DFT results

intermetallic ZrPd2Au (space group I4/mmm), Pd-site Ag, 1 in 16
functional: DFT-PBEsol
density of states within about 0.4 eV of the Fermi level: 0.352 states/eV per atom

MgLa2Ni3Sb4 (magnesium lanthanum nickel antimonide) (space group P-4m2), neutral antisite Ni on the Sb sublattice (site 3 of 3), 30-atom cell
functional: DFT-HSE06
density of states within about 0.4 eV of the Fermi level: 0.299 states/eV per atom

Ti2NbSn (space group Fm-3m), neutral Nb vacancy, 32-atom cell
functional: r2SCAN-L
density of states within about 0.4 eV of the Fermi level: 0.796 states/eV per atom

LaAu2Ge2 (space group I4/mmm), Ni substituting for Au, 1 in 10
functional: DFT-PBEsol
density of states within about 0.4 eV of the Fermi level: 0.320 states/eV per atom

Hf4NbW3C6 (hafnium niobium tungsten carbide) (space group P1)
functional: DFT-r2SCAN
density of states within about 0.4 eV of the Fermi level: 0.352 states/eV per atom
energy of mixing from Hf2W2C3 and Hf2Nb2C3 in the C2/m structure: -0.477 meV/atom

B2 CuPd (space group Pm-3m), Cu-site Sn, 1 in 16
functional: DFT-r2SCAN
density of states within about 0.4 eV of the Fermi level: 0.524 states/eV per atom

Ba8AuN2 (barium gold nitride) (space group C2/m), Ba-site Sr (6-fold site), 4.17% Sr
functional: r2SCAN+SOC
density of states within about 0.4 eV of the Fermi level: 0.828 states/eV per atom

MgZr2Al (space group I4/mmm), neutral Mg vacancy, 32-atom cell
functional: v2-sregTM
density of states within about 0.4 eV of the Fermi level: 0.893 states/eV per atom

intermetallic MgCu4Zn3 (space group P4/mmm), neutral Cu vacancy, 32-atom cell
functional: BEEF-vdW
density of states within about 0.4 eV of the Fermi level: 0.260 states/eV per atom

Ge5Si5C2 (space group P1), neutral Li interstitial, 48-atom cell
functional: HISS
density of states within about 0.4 eV of the Fermi level: 0.082 states/eV per atom

S3SnTeV (space group P3m1), neutral vanadium vacancy, 24-atom cell
functional: HSE06+D3(BJ)
density of states within about 0.4 eV of the Fermi level: 0.111 states/eV per atom
spin polarisation near the Fermi level: 9.69 %
net spin moment of the cell: 3.001 μB
largest spin moment on one atom: 1.245 μB

intermetallic Co2NiCuAl4 (space group Pmm2), Co-site Rh (site 1 of 2), 1 in 8
functional: DFT-PBEsol
density of states within about 0.4 eV of the Fermi level: 0.408 states/eV per atom